DFT-r2SCAN run on IrTiZn₃ [P2₁/m] finished: size of the Ir NMR quadrupolar coupling CQ = 302 MHz, highest nuclear quadrupole resonance frequency of iridium = 152 MHz
r2SCAN+rVV10 run on AuBaTe₃V [P2₁/m] finished: size of the Au NMR quadrupolar coupling CQ = 209 MHz, highest nuclear quadrupole resonance frequency of gold = 106 MHz
DFT-r2SCAN run on IrMnPt₆ [C2/m] finished: size of the Ir NMR quadrupolar coupling CQ = 58.1 MHz, highest nuclear quadrupole resonance frequency of iridium = 30.4 MHz
DFT-r2SCAN run on AuSnV₂ [I4/mmm] finished: size of the Au NMR quadrupolar coupling CQ = 304 MHz, highest nuclear quadrupole resonance frequency of gold = 152 MHz
r2SCAN+U run on Ba₂MnO₆Te [Fm-3m] finished: size of the Mn NMR quadrupolar coupling CQ = 0.078 MHz, highest nuclear quadrupole resonance frequency of manganese = 0.023 MHz
r2SCAN+U run on TlFeIrO6 [P312] finished: size of the Ir NMR quadrupolar coupling CQ = 59.4 MHz, highest nuclear quadrupole resonance frequency of iridium = 32.3 MHz
DFT-r2SCAN run on AuTh [Cmcm] finished: size of the Au NMR quadrupolar coupling CQ = 318 MHz, highest nuclear quadrupole resonance frequency of gold = 165 MHz
DFT-r2SCAN run on Ga₂IrRu [P4/mmm] finished: size of the Ir NMR quadrupolar coupling CQ = 199 MHz, highest nuclear quadrupole resonance frequency of iridium = 99.5 MHz